Simulation summary

bare Ir(111), ordered monolayer of C6H6O (R-OH → RO* + ½ H2, R = phenyl), 5.24 molecules per nm², 2 per cell by BEEF-vdW on rev-vdW-DF2 geometries (remark: not checked against measurements) -> work function of the bare surface 5.71 eV
clean RuAl(110) surface, ordered monolayer of the carboxylic acid C12H24O3 (R-COOH → RCOO* + ½ H2, R = 11-hydroxyundecyl), 3.99 molecules/nm², 1 per cell by optB88-vdW on rev-vdW-DF2 geometries (remark: not checked against measurements; r2SCAN+rVV10's magnetism here may be an artefact; noisy by about 0.05 eV) -> work function of the bare surface 4.92 eV
clean Cu(110), ordered monolayer of the carboxylic acid C9H18O2 (R-COOH → RCOO* + ½ H2, R = octyl), 5.58 molecules/nm², 1 per cell by optB88-vdW on rev-vdW-DF2 geometries (remark: not checked against measurements; noisy by about 0.05 eV) -> work function of the bare surface 4.75 eV
bare θ-TaN(0001), ending in Ta, ordered monolayer of the phosphonic acid C18H39O3P (R-PO(OH)2 → RPO3H* + ½ H2, R = octadecyl), 4.48 molecules/nm², 1 per cell by optB88-vdW on rev-vdW-DF2 geometries (remark: not checked against measurements; noisy by about 0.05 eV) -> work function of the bare surface 5.27 eV
clean Al(111), ordered monolayer of the thiol C11H25NS (R-SH → RS* + ½ H2, R = 11-aminoundecyl), 3.63 molecules/nm², 1 per cell by rev-vdW-DF2 (remark: not checked against measurements) -> work function of the bare surface 4.27 eV
bare Mo(110), ordered monolayer of the carboxylic acid C8H8O2 (R-COOH → RCOO* + ½ H2, R = benzyl), 3.58 molecules per nm², 1 per cell by BEEF-vdW on rev-vdW-DF2 geometries (remark: not checked against measurements) -> work function of the bare surface 4.79 eV
bare β-Mo<sub>2</sub>N-type tetragonal W<sub>2</sub>N(001), ordered monolayer of the carboxylic acid C5H10O2 (R-COOH → RCOO* + ½ H2, R = butyl), 5.46 molecules/nm², 1 per cell by BEEF-vdW on rev-vdW-DF2 geometries (remark: not checked against measurements) -> work function of the bare surface 4.18 eV
bare Ta(110), ordered monolayer of the carboxylic acid C3H6O2 (R-COOH → RCOO* + ½ H2, R = ethyl), 3.72 molecules per nm², 2 per cell by rev-vdW-DF2 (remark: not checked against measurements) -> work function of the bare surface 5.00 eV
clean W(110), ordered monolayer of the carboxylic acid C12H25NO2 (R-COOH → RCOO* + ½ H2, R = 11-aminoundecyl), 3.54 molecules/nm², 1 per cell by r2SCAN+rVV10 on rev-vdW-DF2 geometries (remark: not checked against measurements) -> work function of the bare surface 5.02 eV
clean RuO<sub>2</sub>(110) surface, ordered monolayer of the phosphonic acid C8H19O3P (R-PO(OH)2 → RPO3H* + H*, R = octyl, H* on a surface anion), 2.55 molecules/nm², 1 per cell by rev-vdW-DF2 (remark: not checked against measurements; r2SCAN+rVV10's magnetism here may be an artefact) -> work function of the bare surface 5.70 eV
clean Pt(111), ordered monolayer of the alcohol C10H5F17O (R-OH → RO* + ½ H2, R = 1H,1H,2H,2H-perfluorodecyl), 3.75 molecules/nm², 1 per cell by optB88-vdW on rev-vdW-DF2 geometries (remark: not checked against measurements; noisy by about 0.05 eV) -> work function of the bare surface 6.00 eV
bare Ag(111), ordered monolayer of the sulfonic acid C12H26O3S (R-SO3H → RSO3* + ½ H2, R = dodecyl), 3.47 molecules per nm², 1 per cell by optB88-vdW on rev-vdW-DF2 geometries (remark: not checked against measurements; noisy by about 0.05 eV) -> work function of the bare surface 4.82 eV
clean Co(0001), ordered monolayer of the phosphonic acid C10H6F17O3P (R-PO(OH)2 → RPO3* + H2, R = 1H,1H,2H,2H-perfluorodecyl), 2.72 molecules/nm², 1 per cell by optB88-vdW on rev-vdW-DF2 geometries (remark: not checked against measurements; noisy by about 0.05 eV) -> work function of the bare surface 5.23 eV
clean Au(111), ordered monolayer of the carboxylic acid C7H5F9O2 (R-COOH → RCOO* + ½ H2, R = 1H,1H,2H,2H-perfluorohexyl), 2.75 molecules/nm², 1 per cell by optB88-vdW on rev-vdW-DF2 geometries (remark: not checked against measurements; noisy by about 0.05 eV; without the herringbone reconstruction) -> work function of the bare surface 5.49 eV